| formula | symmetry | theory | result |
|---|---|---|---|
| monoclinic Sc8PtAu2 | No. 12 | r2SCAN meta-GGA | V/N 21.4 Å3/atom |
| tetragonal ordered YPt2Ga0.5Al1.5 | No. 115 | r2SCAN meta-GGA | bare conduction-electron plasma energy E_p 4.09 eV; minimum principal-axis bare plasma energy ħω_p,min 2.63 eV; position of the lowest plasmon resonance 15.85 eV; plasmonic figure of merit −ε′/ε″ at 633 nm 0.53; solar-weighted absorptance of an optically thick sample 37 %; daylight transmission at 10 nm thickness 36 % |
| tetragonal Ca2YCu | No. 99 | r2SCAN meta-GGA | Fermi-level DOS projected onto Ca 3d orbitals (per eV per Ca atom) 0.39; Fermi-level DOS projected onto Y 4d orbitals (per eV per Y atom) 1.02; Fermi-level DOS projected onto Cu 3d orbitals (per eV per Cu atom) 0.086 |
| orthorhombic LaMgIn2 | No. 63 | r2SCAN meta-GGA | hyperbolic bandwidth 0.00 eV; mean ε2 over 800–2500 nm (interband only, no Drude term) 33 |